Simulation summary

ZrO₂(111) (Fm3̄m) with a TiAl(101) (P4/mmm) overlayer by r²SCAN+rVV10 (remark: this method failed a lab check: work of separation) -> work of separation 1.77 J/m²
P-31m Ta2N(0001) on P63/mmc Sc2O2S(0001) by r²SCAN+rVV10 with HSE06 band edges (remark: this method failed a lab check: a barrier's change between two metals on one substrate) -> electron barrier 0.67 eV, hole barrier 2.57 eV
Cl in Ta at 900 K by r²SCAN -> free energy of segregation to grain boundaries -3.090 eV, segregation energy at the deepest site -2.806 eV, volume added per dissolved atom 18.132 Å³
a-Mg₀.₆Ta₀.₄O₁.₆/4H-SiC interface by r²SCAN with hybrid band edges (remark: a learned potential made the glass) -> hole barrier 2.572 eV